{"compound": "wurtzite AlN with Mg on 16.7% of the cation sites and Ti on 16.7% of the cation sites", "system": "(0001) film at +2% biaxial strain, one quasi-random Al32Mg8Ti8N48 cell", "method": "r2SCAN+rVV10", "mean Born effective charge of Al, ⊥ c [e]": 2.65, "average cc component of the Born effective charge tensor of Al [e]": 2.83, "mean Born effective charge of Mg, ⊥ c [e]": 1.86, "average cc component of the Born effective charge tensor of Mg [e]": 2.10, "mean Born effective charge of Ti, ⊥ c [e]": 3.42, "average cc component of the Born effective charge tensor of Ti [e]": 3.83}